crystal  space group  case  theory  remark  result
indium gallium zinc oxide  No. 10  Al–Zn complex (Al_Ga–Zn_Ga), Ga and Zn ordered in rows, charge 0, spin 1/2, about Cs symmetry, nucleus: Zn with 4 O at 1.94 to 1.99 Å, part of the defect, 2.54 Å from the atom with the most spin  r2SCAN on HSE06 geometries  -  quadrupole coupling eQVzz/h of ⁶⁷Zn 8.17 MHz; net spin on the atom (in its Voronoi cell) 0.022 electrons
fluorinated (-111) face of monoclinic-phase HfO₂ carrying 18.3 fluorine atoms per square nanometer  -  Hf atom (bonded to 4 Cl, and to 2 F of the surface) of intact adsorbed HfCl4, coverage = 0.76/nm2  r2SCAN ΔSCF on r2SCAN+rVV10 geometries  its lab check passed, but had no case like this; the surface is metastable, as it has a lower form; partly dissociated, with a bond stretched by over 18%; a bond of the surface opens; less sure for a transition metal in a compound  core-level Hf 4f7/2 binding-energy shift (relative to the substrate's own line) -0.14 eV; initial-state part of the Hf 4f7/2 shift (relative to the substrate's own line) -0.51 eV; final-state (screening) part of the Hf 4f7/2 shift (relative to the substrate's own line) 0.37 eV
alpha-quartz silicon(IV) oxide  -  C-for-Si substitution (C_Si), lowest-energy configuration for each charge state  hybrid DFT (HSE06)  the supercell may bias an open shell's anisotropy; not checked against measurements  lowest principal value of the elastic dipole (positive if it expands the crystal) (charge +1, Fermi level at the valence band top) -7.4 eV; middle principal value of the elastic dipole (positive if it expands the crystal) (charge +1, Fermi level at the valence band top) -5.4 eV; highest principal value of the elastic dipole (positive if it expands the crystal) (charge +1, Fermi level at the valence band top) 3.1 eV
bare Mo(110)  -  surface Mo atom (bonded to 10 Mo, and to O, C and Cu of the adsorbate; level with the adsorbate-free surface's top heavy atom) beside the adsorbed product of the step Cu(acac)2 → Cu(acac)* + acac*, coverage 0.89 per nm²  r2SCAN+rVV10  the product may have lower forms  shortest bond length Mo-Mo 2.59 Å; longest bond length Mo-Mo 3.25 Å; bond length Mo-O (to the adsorbate) 2.10 Å; bond length Mo-C (to the adsorbate) 2.44 Å; bond length Mo-Cu (to the adsorbate) 2.59 Å
4H-SiC  P63mc  Pb on Si's site, on the 2b site with 4 C neighbours at a mean 1.89 Å, in the growth that favours it most, with chemical potentials relative to the elements of 0 eV for Pb and -0.59 eV for Si  r2SCAN with HSE06 band edges  not converged with the cell's size; not checked against measurements  formation energy with Fermi level at valence band top (charge 0) 4.34 eV; formation energy with Fermi level in mid gap 4.34 eV
Si₂Cl₆ on the 2×1 Si(100) surface, each dimer half NH₂- and half H-terminated, with the NH₂ ends all on one side of the row  -  molecularly adsorbed at 0.85 per nm²  r2SCAN+rVV10  -  deformation energy of the surface 0.48 eV; deformation energy of the adsorbate 1.43 eV; interaction energy of the deformed adsorbate and surface -2.55 eV; nonlocal dispersion term of the adsorption energy -0.48 eV
Ru(0001), with a quarter layer of O in hcp hollows (2×2)  -  reaction Ti(NMe2)4 → Ti(NMe2)3* + NMe2* (dissociative adsorption), 1.01 nm² cell  rev-vdW-DF2//r2SCAN+rVV10  not checked against measurements; other bonds change too  reaction energy (from the separated reactants to the product) -2.11 eV
elementary step SiH₃OC(CF₃)(CHC(CF₃)(O))* → SiH₃* + hfac* over Cu(111)  -  hfac: hexafluoroacetylacetonate  optB88-vdW//rev-vdW-DF2  the same calculation in rev-vdW-DF2 missed its lab check; it probably has a faster way to split  activation barrier from the adsorbed reactant 0.65 eV; energy of the transition state relative to the gas-phase reactant -0.30 eV